Relaxed structures from a DFT study of interstitial O near the interface of amorphous HfO2 on monolayer WSe2

They can include metastable forms and reference structures, such as a clean host or a free molecule. Learned potentials proposed many of the starting structures, and made any amorphous part.

A periodic cell (H8Hf50O105Se32W16, charge -2), relaxed in r2SCAN+rVV10:
211
Lattice="13.1978 0 0 0 11.4296 0 0 0 20.1295" pbc="T T T"
Se 8.748 0.647 1.541
Se 7.061 3.487 1.549
Se 10.404 3.489 1.548
Se 8.73 6.376 1.532
Se 7.084 9.235 1.549
Se 2.11 0.635 1.622
Se 12.045 0.648 1.585
Se 5.402 0.664 1.601
Se 0.481 3.488 1.582
Se 3.749 3.47 1.608
Se 2.115 6.364 1.598
Se 5.389 6.356 1.556
Se 12.046 6.351 1.564
Se 0.478 9.223 1.582
Se 3.749 9.246 1.605
Se 10.402 9.23 1.554
W 8.739 2.553 3.209
W 0.458 5.393 3.247
W 3.767 5.392 3.238
W 7.074 5.406 3.189
W 10.383 5.403 3.203
W 5.426 8.274 3.219
W 8.74 8.283 3.201
W 12.028 8.256 3.236
W 7.098 11.139 3.215
W 10.385 11.127 3.234
W 2.108 2.537 3.287
W 12.024 2.549 3.252
W 5.428 2.565 3.26
W 2.118 8.278 3.261
W 0.467 11.113 3.281
W 3.768 11.126 3.285
Se 8.723 6.364 4.847
Se 5.465 0.656 4.93
Se 8.737 0.658 4.893
Se 12.008 0.65 4.93
Se 0.452 3.509 4.935
Se 3.769 3.506 4.934
Se 7.109 3.524 4.877
Se 10.362 3.518 4.891
Se 5.442 6.347 4.859
Se 2.101 6.354 4.885
Se 12.002 6.352 4.908
Se 0.461 9.202 4.938
Se 3.789 9.204 4.924
Se 7.095 9.23 4.862
Se 10.373 9.216 4.898
Se 2.112 0.631 4.962
H 3.041 6.192 6.897
H 4.926 7.804 7.089
O 5.818 8.156 7.187
H 8.472 7.167 7.263
H 0.174 0.297 7.639
O 5.654 3.243 7.669
O 3.624 6.366 7.656
O 0.847 2.039 7.761
O 13.077 10.812 7.79
O 10.887 2.485 7.892
O 8.43 7.823 7.969
O 3.923 0.853 8.202
Hf 5.908 1.363 8.159
O 2.564 9.386 8.191
O 13.03 5.015 8.445
O 7.938 1.315 8.538
Hf 4.834 4.799 8.614
O 0.859 7.629 8.575
Hf 12.621 3.15 8.657
O 6.045 10.627 8.762
Hf 2.331 1.926 9.038
O 3.046 3.847 8.958
Hf 6.479 8.163 9.048
O 11.769 8.509 8.952
O 10.582 6.185 9.201
Hf 2.761 7.503 9.227
Hf 0.426 9.592 9.191
O 6.222 6.225 9.306
Hf 3.836 10.445 9.268
Hf 9.902 8.04 9.446
Hf 9.924 1.989 9.477
Hf 12.629 6.574 9.638
O 4.543 8.55 9.623
O 1.997 0.04 9.801
O 9.786 11.279 9.843
O 8.728 3.685 9.87
O 8.136 9.176 9.936
Hf 7.709 11.21 9.964
O 5.884 1.414 10.167
O 0.836 2.952 10.221
O 3.85 5.973 10.225
O 11.751 1.342 10.303
O 5.463 4.023 10.309
O 11.325 3.65 10.37
O 2.08 9.088 10.63
O 1.512 6.271 10.662
Hf 7.086 2.992 10.867
Hf 9.887 5.075 10.935
Hf 2.486 4.375 10.999
O 12.985 10.611 10.97
O 3.168 2.224 11.061
O 8.963 6.943 11.091
O 12.983 8.073 11.204
O 8.353 1.34 11.284
O 10.433 9.012 11.282
O 4.159 10.782 11.334
Hf 11.096 11.108 11.436
Hf 5.479 5.898 11.52
O 11.642 6.01 11.513
O 6.274 7.885 11.473
O 6.972 10.484 11.716
Hf 12.677 2.69 11.83
Hf 1.678 11.065 11.83
O 7.102 4.742 12.003
Hf 8.369 8.711 12.093
Hf 1.571 7.795 12.168
Hf 4.46 1.359 12.294
O 3.989 4.62 12.337
O 1.002 4.28 12.395
Hf 5.159 9.331 12.532
O 9.524 3.896 12.579
O 0.756 1.301 12.685
O 11.225 1.306 12.746
O 6.323 2.241 12.656
Hf 11.578 7.703 12.688
O 3.55 7.977 12.652
O 9.313 10.68 12.921
Hf 7.629 0.534 13.18
O 1.269 9.62 13.161
O 2.992 0.292 13.282
O 11.988 3.703 13.457
O 9.659 8.117 13.618
O 5.601 11.348 13.576
O 5.348 6.262 13.676
O 0.346 7.274 13.711
O 7.036 8.889 13.673
O 11.813 9.604 13.655
Hf 7.879 4.124 13.794
O 3.717 2.569 13.926
O 8.05 6.141 14.038
O 8.457 2.134 14.147
Hf 10.497 2.518 14.191
Hf 0.125 5.118 14.153
O 11.418 6.2 14.169
Hf 1.946 1.612 14.448
Hf 4.236 4.482 14.371
O 2.59 5.717 14.413
O 4.733 9.033 14.595
Hf 10.123 10.055 14.841
O 0.86 3.268 14.922
Hf 6.626 7.376 14.909
O 6.205 3.99 14.954
Hf 0.277 9.465 14.996
Hf 3.397 7.437 15.066
O 7.771 11.126 15.115
O 9.563 4.274 15.236
Hf 9.744 6.478 15.183
O 10.233 0.707 15.297
O 1.227 11.297 15.399
Hf 5.655 10.675 15.489
O 1.999 8.683 15.757
O 10.19 8.336 15.987
O 11.92 10.327 16.036
O 11.523 2.648 16.077
O 5.098 6.841 16.092
O 13.136 5.259 16.182
O 7.912 6.837 16.368
O 6.097 1.155 16.48
O 2.406 2.042 16.46
O 4.187 4.057 16.508
O 6.566 9.226 16.558
Hf 8.335 0.814 16.809
O 4.052 11.041 16.761
O 8.107 2.889 16.933
Hf 0.224 3.28 16.909
Hf 6.174 3.386 16.924
O 2.891 6.655 16.944
O 12.851 8.038 16.892
Hf 11.423 0.621 17.086
O 9.626 10.612 17.124
O 10.157 5.873 17.166
Hf 10.074 3.732 17.261
Hf 1.966 0.146 17.355
O 0.121 1.223 17.554
Hf 1.659 8.027 17.795
Hf 10.825 8.937 17.805
O 6.433 5.116 17.938
Hf 12.352 6.17 17.943
O 9.977 1.697 17.963
Hf 3.237 3.101 18.05
Hf 4.697 6.43 18.016
O 11.897 4.134 18.181
Hf 8.14 6.41 18.239
Hf 5.117 0.489 18.313
O 1.413 9.971 18.318
O 7.311 0.025 18.376
O 1.441 3.739 18.38
Hf 7.058 9.392 18.457
O 5.258 2.561 18.556
O 8.841 8.349 18.582
O 11.746 10.606 18.7
O 3.156 1.102 18.76
O 6.39 7.463 18.781
O 3.636 8.061 18.817
O 8.959 4.568 18.944
O 0.824 6.616 18.883
H 12.693 10.482 18.899
O 11.288 7.468 19.003
O 3.64 5.002 19.09
H 4.138 8.87 19.093
H 2.718 5.311 19.202
O 5.292 10.122 19.172
H 8.348 3.96 19.381

A periodic cell (H8Hf50O105Se32W16, charge +1, net moment 1 μB), relaxed in r2SCAN+rVV10:
211
Lattice="13.1978 0 0 0 11.4296 0 0 0 20.1295" pbc="T T T"
Se 8.65 0.647 1.543
Se 6.969 3.499 1.532
Se 10.318 3.5 1.549
Se 8.637 6.392 1.53
Se 2.014 0.64 1.622
Se 11.95 0.646 1.594
Se 5.311 0.667 1.617
Se 0.38 3.502 1.582
Se 3.646 3.47 1.608
Se 2.021 6.378 1.595
Se 5.281 6.366 1.568
Se 11.953 6.36 1.565
Se 0.38 9.228 1.598
Se 7.002 9.249 1.567
Se 10.306 9.236 1.573
Se 3.642 9.262 1.614
W 8.647 2.558 3.196
W 3.645 5.386 3.244
W 6.987 5.413 3.182
W 10.281 5.421 3.203
W 5.327 8.305 3.212
W 8.645 8.284 3.222
W 11.932 8.251 3.249
W 7.008 11.145 3.236
W 10.278 11.142 3.245
W 2 2.544 3.282
W 11.931 2.549 3.254
W 5.336 2.59 3.256
W 0.379 5.416 3.25
W 2.017 8.277 3.276
W 0.386 11.124 3.292
W 3.665 11.129 3.296
Se 5.329 6.369 4.828
Se 5.367 0.681 4.928
Se 8.642 0.68 4.905
Se 11.915 0.656 4.938
Se 0.353 3.522 4.934
Se 3.66 3.504 4.928
Se 7.027 3.536 4.862
Se 10.263 3.528 4.881
Se 2.01 6.361 4.919
Se 8.625 6.362 4.857
Se 11.909 6.351 4.916
Se 0.364 9.207 4.948
Se 3.694 9.21 4.941
Se 6.989 9.229 4.891
Se 10.28 9.225 4.91
Se 2.021 0.648 4.972
H 5.739 6.745 7.068
O 5.439 3.454 7.227
H 2.727 5.638 7.35
H 8.483 7.02 7.342
H 0.383 0.394 7.524
O 0.936 2.088 7.722
O 10.942 2.563 7.715
O 3.5 6.117 7.682
O 0.157 10.884 7.657
O 6.091 6.351 7.877
O 8.382 7.74 7.979
Hf 5.924 1.747 8.081
O 2.785 9.407 8.217
O 3.989 0.983 8.264
O 7.938 1.37 8.391
O 13.066 5.075 8.411
Hf 12.669 3.188 8.527
O 1.03 7.699 8.522
Hf 4.984 4.727 8.706
O 11.942 8.675 8.888
O 6.006 11.156 8.914
O 10.663 6.449 8.99
Hf 2.361 1.907 9.086
O 3.145 3.82 9.056
Hf 2.974 7.525 9.137
Hf 0.651 9.68 9.078
Hf 9.873 2.054 9.235
Hf 10.005 8.32 9.288
O 4.969 8.524 9.339
Hf 4.052 10.508 9.292
O 8.735 3.769 9.55
Hf 12.722 6.713 9.528
Hf 6.817 7.505 9.475
O 9.842 11.222 9.621
O 5.793 2.928 9.68
O 2.096 0 9.849
O 8.088 9.223 9.825
Hf 7.782 11.242 9.852
O 11.728 1.398 10.115
O 0.805 2.992 10.171
O 11.258 3.716 10.216
O 6.491 5.506 10.164
O 4.06 5.999 10.215
Hf 9.851 5.249 10.538
O 1.644 6.258 10.525
O 8.775 7.068 10.698
O 2.204 9.06 10.664
O 12.992 10.584 10.886
O 8.379 1.464 11.032
Hf 7.292 3.317 11.004
Hf 2.384 4.366 10.97
O 3.204 2.243 11.086
O 13.117 7.991 11.205
O 10.48 9.016 11.194
Hf 11.121 11.193 11.245
O 4.329 10.767 11.33
O 11.514 6.063 11.37
O 6.39 7.853 11.574
Hf 12.494 2.852 11.664
O 7.075 10.508 11.679
Hf 5.224 6.068 11.893
Hf 1.601 10.859 11.878
O 8.837 4.352 12.075
Hf 1.726 7.661 12.138
Hf 8.45 8.775 12.057
O 6.271 1.883 12.255
O 0.839 4.315 12.32
Hf 4.346 1.295 12.379
O 0.824 1.462 12.354
O 3.728 4.717 12.406
O 3.835 7.785 12.406
O 6.311 4.423 12.505
O 11.182 1.399 12.551
Hf 5.27 9.368 12.591
Hf 11.698 7.634 12.658
O 9.388 10.686 12.86
Hf 7.627 0.52 13.123
O 1.423 9.367 13.238
O 2.9 0.177 13.276
O 0.331 0.486 13.349
O 11.786 3.748 13.355
O 9.735 8.052 13.492
O 0.448 7.028 13.595
O 5.576 11.298 13.618
O 7.146 8.95 13.702
O 11.948 9.439 13.731
O 8.561 2.25 13.764
Hf 7.841 4.22 13.909
O 3.678 2.445 13.981
Hf 0.061 5.026 14.143
O 7.977 6.219 14.077
O 5.223 6.292 14.07
Hf 10.54 2.4 14.213
O 11.45 6.189 14.165
Hf 4.268 4.321 14.42
Hf 1.859 1.45 14.531
O 2.668 5.563 14.627
O 4.786 8.98 14.62
O 0.712 3.08 14.834
Hf 10.262 9.994 14.761
O 6.239 3.848 15.059
O 9.599 4.244 15.126
Hf 9.751 6.477 15.146
Hf 6.631 7.528 15.064
Hf 0.361 9.333 15.124
O 7.7 11.375 15.104
O 10.364 0.614 15.177
Hf 3.505 7.245 15.299
Hf 5.619 10.727 15.551
O 1.322 11.118 15.565
O 10.181 8.314 15.939
O 2.079 8.526 15.854
O 11.509 2.597 16.09
O 11.953 10.245 16.085
O 13.172 5.16 16.174
O 7.948 6.843 16.423
O 5.212 7.1 16.43
O 2.308 2.018 16.503
O 4.23 3.957 16.534
O 6.678 9.344 16.582
O 6.072 1.117 16.653
O 4.032 11.04 16.846
O 8.136 2.84 16.87
Hf 0.248 3.201 16.909
O 12.919 7.971 16.851
Hf 8.293 0.752 16.952
Hf 11.412 0.567 17.082
Hf 6.201 3.366 17.057
O 10.193 5.816 17.096
O 2.98 6.527 17.13
O 9.621 10.598 17.065
Hf 10.097 3.701 17.243
Hf 1.947 0.099 17.487
O 0.088 1.16 17.603
Hf 10.826 8.905 17.777
Hf 12.377 6.106 17.91
Hf 1.715 7.959 17.89
O 9.969 1.65 17.96
O 6.483 5.109 18.036
Hf 3.231 3.082 18.091
O 11.902 4.077 18.173
Hf 4.773 6.43 18.24
Hf 8.207 6.413 18.292
Hf 5.097 0.475 18.431
O 1.434 3.731 18.386
O 1.421 9.896 18.408
Hf 7.084 9.393 18.527
O 7.33 0.022 18.554
O 8.886 8.373 18.584
O 5.251 2.556 18.666
O 11.678 10.569 18.725
O 3.145 1.107 18.838
O 9.019 4.549 18.932
O 0.799 6.57 18.921
O 11.277 7.405 18.936
O 6.492 7.462 18.923
O 3.64 8.031 18.98
H 12.609 10.457 18.986
O 3.653 4.927 19.172
H 2.73 5.247 19.233
H 4.141 8.871 19.179
O 5.282 10.065 19.2
H 8.439 3.959 19.432

A periodic cell (H8Hf50O105Se32W16), relaxed in HSE06+D3(BJ):
211
Lattice="13.1978 0 0 0 11.4296 0 0 0 20.1295" pbc="T T T"
Se 6.95 3.513 1.546
Se 8.621 6.401 1.544
Se 1.994 0.651 1.637
Se 5.29 0.684 1.62
Se 8.637 0.659 1.557
Se 11.934 0.664 1.603
Se 0.365 3.513 1.595
Se 3.626 3.489 1.623
Se 10.302 3.51 1.556
Se 1.997 6.386 1.613
Se 5.261 6.377 1.579
Se 11.933 6.379 1.573
Se 0.366 9.239 1.608
Se 10.287 9.248 1.583
Se 3.619 9.275 1.63
Se 6.978 9.261 1.583
W 5.314 2.594 3.247
W 8.629 2.574 3.189
W 11.911 2.568 3.248
W 0.346 5.421 3.246
W 3.634 5.41 3.243
W 6.966 5.431 3.179
W 10.27 5.425 3.196
W 5.301 8.308 3.21
W 8.625 8.297 3.214
W 11.913 8.274 3.243
W 10.271 11.149 3.238
W 6.985 11.164 3.226
W 1.991 2.555 3.279
W 2.006 8.288 3.273
W 0.356 11.131 3.285
W 3.653 11.151 3.29
Se 7.008 3.547 4.837
Se 5.317 6.385 4.82
Se 8.611 6.374 4.833
Se 2.001 0.656 4.944
Se 5.352 0.696 4.908
Se 8.626 0.692 4.875
Se 11.897 0.671 4.915
Se 0.337 3.532 4.913
Se 3.644 3.518 4.905
Se 10.244 3.539 4.863
Se 1.986 6.367 4.896
Se 11.887 6.368 4.893
Se 0.347 9.217 4.925
Se 3.676 9.227 4.918
Se 6.967 9.244 4.862
Se 10.259 9.237 4.889
H 5.819 6.687 7.047
O 5.441 3.447 7.239
H 2.824 5.741 7.172
H 8.49 7.073 7.315
H 0.4 0.376 7.514
O 0.956 2.076 7.73
O 10.943 2.576 7.717
O 3.54 6.129 7.686
O 0.179 10.873 7.665
O 6.137 6.332 7.885
O 8.401 7.755 7.988
Hf 5.936 1.743 8.07
O 2.798 9.397 8.236
O 4.01 0.973 8.28
O 7.948 1.367 8.399
O 13.065 5.064 8.428
Hf 12.684 3.176 8.507
O 1.046 7.685 8.534
Hf 4.997 4.722 8.706
O 11.955 8.655 8.899
O 6.023 11.158 8.919
O 10.674 6.435 9.008
Hf 2.377 1.896 9.089
O 3.167 3.808 9.077
Hf 2.99 7.514 9.129
Hf 0.672 9.666 9.071
Hf 9.88 2.061 9.226
Hf 10.019 8.299 9.301
O 4.99 8.523 9.338
Hf 4.074 10.5 9.297
Hf 12.738 6.701 9.535
Hf 6.832 7.505 9.479
O 8.742 3.765 9.571
O 9.848 11.245 9.624
O 5.819 2.927 9.675
O 8.112 9.223 9.843
Hf 7.792 11.245 9.858
O 2.126 11.417 9.864
O 11.754 1.395 10.08
O 0.82 2.986 10.157
O 11.263 3.704 10.217
O 6.495 5.513 10.179
O 4.079 6.009 10.209
O 1.66 6.239 10.538
Hf 9.865 5.238 10.552
O 8.8 7.069 10.706
O 2.215 9.044 10.674
O 13.007 10.575 10.868
O 8.365 1.46 11.039
Hf 7.295 3.311 11.016
Hf 2.396 4.346 10.973
O 3.218 2.234 11.092
O 13.133 7.974 11.214
O 10.495 9.03 11.203
Hf 11.145 11.2 11.216
O 4.361 10.757 11.332
O 11.524 6.057 11.378
Hf 12.512 2.83 11.638
O 6.41 7.855 11.578
O 7.096 10.506 11.693
Hf 5.239 6.072 11.895
Hf 1.604 10.824 11.884
O 8.835 4.35 12.085
Hf 1.747 7.643 12.139
Hf 8.48 8.79 12.069
O 0.821 1.423 12.348
O 6.276 1.884 12.285
O 0.849 4.265 12.317
Hf 4.351 1.28 12.387
O 3.751 4.714 12.396
O 3.859 7.782 12.427
O 11.192 1.397 12.503
O 6.325 4.426 12.518
Hf 5.304 9.367 12.601
Hf 11.727 7.613 12.672
O 9.389 10.669 12.892
Hf 7.63 0.517 13.142
O 1.439 9.331 13.246
O 2.899 0.168 13.266
O 0.339 0.465 13.319
O 11.767 3.734 13.314
O 0.461 6.953 13.55
O 9.766 8.061 13.517
O 5.575 11.286 13.623
O 7.183 8.946 13.708
O 8.597 2.239 13.773
O 12.008 9.38 13.79
Hf 7.857 4.21 13.921
O 3.672 2.435 13.98
Hf 0.036 4.986 14.116
O 7.996 6.204 14.118
O 5.261 6.292 14.073
Hf 10.57 2.372 14.195
O 11.447 6.175 14.173
Hf 4.288 4.311 14.407
Hf 1.848 1.438 14.524
O 2.725 5.566 14.619
O 4.847 8.976 14.625
O 0.665 3.031 14.813
Hf 10.32 9.94 14.764
O 7.651 0.029 15.132
O 10.579 0.543 15.058
O 6.25 3.831 15.065
O 9.602 4.233 15.143
Hf 6.648 7.537 15.073
Hf 9.76 6.464 15.178
Hf 0.408 9.294 15.18
Hf 3.552 7.252 15.284
Hf 5.606 10.749 15.575
O 1.306 11.133 15.569
O 2.216 8.604 15.839
O 10.212 8.284 15.989
O 11.476 2.587 16.093
O 13.168 5.107 16.131
O 11.971 10.143 16.197
O 5.236 7.109 16.438
O 2.278 2.025 16.494
O 4.227 3.942 16.524
O 7.956 6.894 16.45
O 6.651 9.399 16.637
O 6.051 1.129 16.712
O 13.151 7.829 16.688
O 8.107 2.843 16.901
Hf 0.222 3.184 16.903
O 9.573 10.639 16.937
O 4.022 11.077 16.856
Hf 11.401 0.553 17.029
Hf 8.227 0.762 17.02
Hf 6.177 3.364 17.066
O 10.154 5.804 17.119
O 3.005 6.522 17.103
Hf 10.084 3.699 17.258
Hf 1.919 0.103 17.488
O 0.056 1.146 17.596
Hf 12.417 6.142 17.83
Hf 10.638 8.976 17.848
O 9.945 1.626 17.918
Hf 1.747 7.948 17.86
O 6.474 5.117 18.023
Hf 3.201 3.092 18.083
O 11.897 4.103 18.134
Hf 4.753 6.419 18.239
Hf 8.16 6.401 18.31
O 1.407 3.723 18.37
O 1.415 9.879 18.358
Hf 5.053 0.496 18.471
O 7.299 0.009 18.619
O 8.818 8.402 18.646
Hf 6.978 9.389 18.601
O 5.213 2.574 18.674
O 3.11 1.125 18.834
O 11.35 7.489 18.825
O 11.508 10.642 18.764
O 8.993 4.554 18.945
O 0.801 6.569 18.883
O 6.459 7.441 18.948
O 3.642 8.005 18.992
H 12.402 10.528 19.105
O 3.625 4.924 19.162
H 4.114 8.846 19.212
O 5.202 10.076 19.218
H 2.712 5.25 19.256
H 8.457 3.98 19.499

A periodic cell (H8Hf50O105Se32W16), relaxed in HSE06+D3(BJ):
211
Lattice="13.1978 0 0 0 11.4296 0 0 0 20.1295" pbc="T T T"
Se 8.681 6.411 1.543
Se 2.058 0.666 1.625
Se 5.353 0.701 1.613
Se 8.695 0.679 1.552
Se 11.992 0.679 1.586
Se 0.426 3.531 1.584
Se 3.693 3.508 1.617
Se 7.011 3.528 1.55
Se 10.357 3.526 1.555
Se 2.062 6.402 1.613
Se 5.324 6.391 1.577
Se 11.998 6.385 1.583
Se 0.43 9.251 1.598
Se 3.686 9.292 1.621
Se 7.039 9.277 1.573
Se 10.349 9.262 1.571
W 5.376 2.608 3.247
W 8.688 2.589 3.194
W 11.973 2.583 3.237
W 0.412 5.433 3.246
W 3.698 5.427 3.241
W 7.026 5.445 3.182
W 10.331 5.438 3.198
W 5.365 8.325 3.204
W 8.687 8.312 3.205
W 11.976 8.289 3.235
W 7.046 11.178 3.22
W 10.331 11.164 3.227
W 2.051 2.571 3.266
W 2.071 8.308 3.265
W 0.415 11.146 3.269
W 3.717 11.166 3.281
Se 7.063 3.561 4.845
Se 5.378 6.407 4.82
Se 8.673 6.392 4.831
Se 2.059 0.67 4.929
Se 5.414 0.707 4.904
Se 8.688 0.702 4.872
Se 11.957 0.686 4.9
Se 0.4 3.544 4.904
Se 3.701 3.531 4.897
Se 10.311 3.549 4.865
Se 2.048 6.389 4.888
Se 11.951 6.385 4.891
Se 0.41 9.236 4.913
Se 3.741 9.246 4.909
Se 7.032 9.26 4.856
Se 10.322 9.253 4.88
H 2.932 5.707 6.985
H 5.864 6.555 7.052
O 5.42 3.386 7.272
H 8.455 7.031 7.314
H 0.224 0.308 7.452
O 0.046 10.807 7.635
O 0.812 2.101 7.655
O 3.511 5.992 7.699
O 10.918 2.533 7.833
O 6.142 6.221 7.914
O 8.35 7.718 7.981
Hf 5.918 1.67 8.084
O 2.904 9.294 8.057
O 3.979 0.899 8.167
O 7.93 1.299 8.432
O 13.06 5.05 8.489
O 0.985 7.698 8.476
Hf 12.62 3.185 8.628
Hf 4.966 4.643 8.743
Hf 2.303 1.839 8.865
O 11.87 8.641 8.89
O 10.623 6.386 9.001
Hf 2.944 7.492 9.03
O 5.975 11.12 8.977
Hf 0.584 9.646 9.074
O 3.162 3.659 9.183
Hf 4.031 10.407 9.243
Hf 9.855 1.992 9.342
Hf 9.95 8.252 9.306
O 4.992 8.448 9.319
Hf 12.687 6.718 9.527
Hf 6.797 7.446 9.484
O 8.732 3.725 9.612
O 2.018 11.318 9.601
O 5.782 2.835 9.712
O 9.832 11.187 9.723
O 8.058 9.173 9.848
Hf 7.773 11.199 9.889
O 0.857 2.868 10.187
O 6.417 5.432 10.22
O 3.983 5.957 10.195
O 11.678 1.357 10.275
O 11.296 3.675 10.338
O 1.571 6.324 10.529
O 2.273 9.041 10.493
Hf 9.889 5.182 10.573
O 8.755 7.018 10.715
O 3.069 1.469 10.903
O 13.048 10.638 10.88
Hf 7.255 3.311 11.039
Hf 2.305 4.458 10.956
O 8.369 1.444 11.058
O 13.088 8.086 11.139
O 10.442 8.977 11.212
O 4.296 10.66 11.346
O 11.524 6.123 11.35
Hf 11.141 11.107 11.351
O 6.357 7.814 11.582
O 3.234 2.646 11.682
O 7.087 10.477 11.717
Hf 1.704 11.134 11.705
Hf 12.62 2.669 11.799
Hf 5.157 6.051 11.902
Hf 1.701 7.798 12.042
O 8.771 4.374 12.09
Hf 8.427 8.727 12.087
O 6.322 1.862 12.307
O 0.78 4.311 12.305
O 3.781 7.807 12.427
Hf 4.461 1.174 12.469
O 3.615 4.839 12.457
O 0.785 1.303 12.626
O 6.22 4.395 12.577
Hf 11.684 7.67 12.635
Hf 5.253 9.311 12.618
O 11.278 1.234 12.746
O 9.378 10.659 12.905
O 1.393 9.594 13.042
Hf 7.673 0.493 13.155
O 2.928 0.203 13.317
O 11.777 3.701 13.357
O 0.462 7.09 13.511
O 9.743 8.066 13.527
O 11.925 9.552 13.583
O 5.601 11.261 13.633
O 7.117 8.895 13.717
O 8.563 2.249 13.768
Hf 7.845 4.228 13.933
O 3.858 2.416 14.125
Hf 0.017 5.069 14.135
O 7.988 6.219 14.12
O 11.444 6.21 14.13
O 5.215 6.334 14.062
Hf 10.532 2.386 14.258
Hf 1.958 1.624 14.44
Hf 4.33 4.355 14.439
O 4.747 8.993 14.648
O 2.708 5.547 14.716
O 0.724 3.177 14.818
Hf 10.285 10.009 14.805
Hf 0.442 9.585 14.863
O 6.283 3.929 15.137
O 9.597 4.232 15.126
Hf 6.619 7.514 15.116
O 7.68 11.331 15.126
Hf 9.764 6.479 15.178
O 10.201 0.639 15.295
Hf 3.446 7.271 15.299
O 1.325 11.317 15.393
Hf 5.621 10.717 15.584
O 1.883 8.515 15.752
O 12.04 10.364 15.903
O 10.241 8.316 15.958
O 11.51 2.57 16.093
O 13.085 5.189 16.183
O 5.16 7.061 16.424
O 2.288 2.11 16.479
O 7.963 6.86 16.458
O 4.263 3.988 16.564
O 6.638 9.322 16.613
O 6.083 1.105 16.672
O 4.016 11.069 16.827
Hf 8.338 0.728 16.943
O 8.143 2.806 16.894
Hf 0.24 3.225 16.885
Hf 11.425 0.527 17.119
Hf 6.221 3.398 17.112
O 10.181 5.775 17.09
O 2.909 6.647 17.135
O 12.732 7.955 17.125
O 9.699 10.543 17.1
Hf 10.091 3.676 17.276
Hf 1.961 0.173 17.404
O 0.101 1.176 17.573
Hf 1.576 7.998 17.876
Hf 10.823 8.801 17.859
O 9.989 1.624 17.985
Hf 12.337 6.064 18.042
Hf 3.218 3.136 18.088
O 6.466 5.14 18.073
O 11.883 4.02 18.194
Hf 8.188 6.42 18.34
Hf 4.717 6.493 18.264
O 1.381 9.967 18.288
Hf 5.092 0.506 18.432
O 1.416 3.78 18.353
O 7.356 0.001 18.54
O 8.834 8.378 18.617
Hf 7.045 9.4 18.578
O 5.234 2.574 18.68
O 11.798 10.469 18.655
O 3.123 1.142 18.779
H 12.755 10.349 18.808
O 9.001 4.542 18.938
O 6.447 7.471 18.938
O 0.788 6.586 18.981
O 11.089 7.241 19.034
O 3.569 8.083 18.977
O 3.609 4.98 19.161
H 4.051 8.911 19.203
O 5.254 10.111 19.196
H 2.691 5.295 19.251
H 8.476 3.974 19.509
